Calculated properties

Calculations on an added N atom (bonded to 2 O at 1.23 to 1.24 Å and 1 In at 2.32 Å; 2.8 Å into the amorphous InGaZnO4 from the interface) at an O vacancy with added N (charge +5; 2.8 Å into the amorphous InGaZnO4 from the interface) in a stack of amorphous SiO2 on amorphous InGaZnO4 (model 2) with HSE06 (remark: one small model of the interface; includes a wider rearrangement of the stack; an unsure alignment; atoms move off their sites; the defect has rebonded away from its first site) yield an intrinsic-atomic-orbital (IAO) charge of N (ground state) of 0.35 e. With HSE06, we obtain for an N atom (bonded to 2 Si at 1.65 to 1.66 Å with an angle of 142°; 3.3 Å from the defect's centre; 2.1 Å into the amorphous Si3N4 from the interface at the N face (000-1) of GaN) at an N vacancy (charge +1; 5.3 Å into the amorphous Si3N4 from the interface at the N face (000-1) of GaN) in a stack of Si3N4/GaN (polar faces) (remark: one small model of the interface; includes a wider rearrangement of the stack; atoms move off their sites; a bond of the stack has broken) an intrinsic-atomic-orbital (IAO) charge of N (ground state) of -1.16 e. Calculations on an N atom (bonded to 3 Si at 1.69 to 1.78 Å; 4.3 Å from the defect's centre; 1.7 Å into the amorphous Si2N2O from the interface) at an N vacancy (charge +1; 0.7 Å into the amorphous Si2N2O from the interface) in a stack of Si2N2O layer on the (001) surface of silicon with HSE06 (remark: one small model of the interface; atoms move off their sites) yield an intrinsic-atomic-orbital (IAO) charge of N (ground state) of -1.13 e. With HSE06, we obtain for an N atom (bonded to 1 O at 1.49 Å and 2 Ga at 1.94 to 1.95 Å; bonded to the added O; 1.0 Å into the GaN from the interface at the Ga face (0001) of GaN) at a Ga dangling bond (backed by three N) with added O (charge +1; 0.3 Å into the GaN from the interface at the Ga face (0001) of GaN) in a stack of SiO2/GaN (polar faces) (remark: one small model of the interface) an intrinsic-atomic-orbital (IAO) charge of N (ground state) of -0.49 e.